DFT results

Within PBE, the zinc iron chromium sulfide ZnFeCr4S8 (space group F-43m, no. 216) (remark: not the ground state) is found to have a net magnetic moment μ of 1.1 Bohr magnetons per atom.
Sc2Sb2SeTe5 (space group Pm, no. 6) was studied in PBEsol (remark: doubtful: it includes the strain energy of another functional's geometry), where its ΔEf equals -0.7 eV atom⁻¹.
PbGeO2 (space group P4/nmm, no. 129) was studied in rev-vdW-DF2 (remark: without LO-TO splitting), where its maximum zone-center phonon frequency (no LO-TO splitting) equals 502 cm^-1.
K3InCl6 (space group Fm-3m) (at 3 GPa) was studied in PBEsol, where its calculated band gap equals 4.1 eV.
Within r2SCAN+rVV10, MnNiC2O6 (space group R-3, no. 148) is found to have a largest local spin magnetic moment μ_spin of 4.208 μB.
Within vdW-DF-cx+U, the cadmium zinc telluride CdZnTe2 (space group R3m, no. 160) is found to have a volume per atom of 31 Å3/atom.
Within PBEsol, a sheet of CoCrS2I2 is found to have a mean density of states in a window of roughly ±0.2 eV centred on EF of 0.282 states/eV per atom, a spin polarization near EF of 27.25 % and a largest local spin magnetic moment μ_spin of 2.583 μB.
the tungsten rhenium boride WRe3B8 (space group Imm2, no. 44) (+2.4% biaxial strain in the (001) plane) was studied in PET-OMAD-S (machine-learned potential), where its volume per atom equals 9 Å3/atom.
Within revPBE, strontium digallide (space group P6/mmm, no. 191) is found to have a volume per atom of 27 Å3/atom.
Within PBE, cubic perovskite caesium calcium bromide (space group Pm-3m, no. 221) (at 1.5 GPa) is found to have a volume per atom of 36 Å3/atom.
Fe4PtPdNi2 (space group Pmm2) (-3% biaxial strain in the (100) plane) was studied in PET-OMat-S (machine-learned potential), where its elastic strain energy equals 6.773 meV/atom and its direction-averaged in-plane stress σip (positive for tension) equals -0.417 GPa.
ZnVO2S (space group P4/mmm, no. 123) was studied in MACE-MPA-0 (machine-learned potential), where its stiffness matrix element C44 equals 16.15 GPa and its polycrystalline Poisson's ratio ν (Hill average) equals 0.306.
CsPbFBr2 (space group P4/mmm, no. 123) was studied in SevenNet-l3i5 (machine-learned potential), where its min. optical phonon freq. at Γ (imag. as negative) equals 15.47 cm^-1.
the potassium tantalum oxide K3TaO8 (space group I-42m, no. 121) (+1.5% biaxial strain in the (001) plane, other dimensions held) was studied in HSE06@PBE, where its calculated lowest direct band-gap energy E_dir equals 5.733 eV.
Within PET-OMat-S (machine-learned potential), the tantalum manganese aluminum arsenide TaMn6Al3As3 (space group P-6m2, no. 187) is found to have a min. optical phonon freq. at Γ (imag. as negative) of 77.76 cm^-1.
Within HSE06@PBE, Ge3SiO8 (space group Cmmm, no. 65) is found to have a calculated lowest direct band-gap energy E_dir of 4.155 eV.
the Li-In compound LiIn (space group P4/mmm, no. 123) was studied in PBE+D3(BJ), where its calculated band gap equals 0.0 eV.
the iron cobalt boride FeCoB2 (space group P21/m, no. 11) (-1.2% biaxial strain in the (010) plane) was studied in PBEsol, where its lattice parameter a equals 3.852 Å, its b-axis length equals 3.074 Å, its lattice parameter c equals 5.444 Å, its crystal density equals 7.498 g/cm^3, its mean nearest-neighbor separation equals 1.964 Å and its shortest Fe–X distance (X in the first shell) equals 2.055 Å.
BaCaCu2Si2 (space group Pmm2) was studied in PET-MAD-S 1.6 (machine-learned potential), where its min. optical phonon freq. at Γ (imag. as negative) equals 91.82 cm^-1.
the potassium bismuth hafnium oxide KBiHf2O6 (space group Amm2, no. 38) (+0.75% biaxial strain in the (100) plane) was studied in PET-OMat-S (machine-learned potential), where its volume per atom equals 15 Å3/atom.
the scandium aluminum nitride Sc3Al2N5 (space group R-3m, no. 166) (+3% shear strain between [1-100] and [0001]) was studied in PBEsol, where its calculated band gap equals 0.3 eV.
A 2D sheet of PbGeCTe (-1% biaxial strain in its plane) was studied in PBE, where its mean nearest-neighbor separation equals 2.279 Å, its height difference Δz between the highest and lowest atoms equals 5.708 Å, its shortest Pb–X distance (X in the first shell) equals 2.428 Å and its largest Pb–ligand distance in the first coordination shell equals 2.428 Å.
the titanium platinum silicide TiPtSi (space group Pnma, no. 62) (-4.5% biaxial strain in the (001) plane) was studied in r2SCAN, where its elastic strain energy equals 71.27 meV/atom and its direction-averaged in-plane stress σip (positive for tension) equals -18.28 GPa.
Cd2AsCl (space group P3m1) (-2.4% biaxial strain in the (0001) plane) was studied in PBE, where its calculated band gap equals 0.0 eV.
Within HSE06, a 2D sheet of indium monotelluride is found to have a calculated lowest direct band-gap energy E_dir of 2.093 eV.
Within LDA, the zirconium indium aluminum carbide Zr4InAlC2 (space group P-6m2, no. 187) (remark: doubtful: it includes the strain energy of another functional's geometry) is found to have a ΔEf of -0.7 eV atom⁻¹.
Hg5ZnS5Se (space group P2, no. 3) was studied in Stillinger-Weber (force field), where its min. optical phonon freq. at Γ (imag. as negative) equals 58.67 cm^-1.
L11 NiCu (at 1.5 GPa) was studied in PBEsol (remark: without LO-TO splitting), where its maximum zone-center phonon frequency (no LO-TO splitting) equals 302 cm^-1.
Within r2SCAN, the titanium platinum palladium germanide TiPtPd2Ge2 (space group P2/m, no. 10) is found to have a mean density of states in a window of roughly ±0.4 eV centred on EF of 0.626 states/eV per atom.
Within PBE, the potassium indium sulfide KInS2 (space group R-3m, no. 166) (+0.75% biaxial strain in the (0001) plane) is found to have a harmonic mean of the directional hole effective masses of 0.697 m_e.
aluminium telluride (space group P-3m1, no. 164) (+2.4% uniaxial strain along [11-20]) was studied in r2SCAN+rVV10, where its mean density of states in a window of roughly ±0.2 eV centred on EF equals 0.267 states/eV per atom.
Within MACE-MPA-0 (machine-learned potential), C14 HfAl2 (+3% biaxial strain in the (0001) plane) is found to have an elastic strain energy of 25.40 meV/atom and a direction-averaged in-plane stress σip (positive for tension) of 7.279 GPa.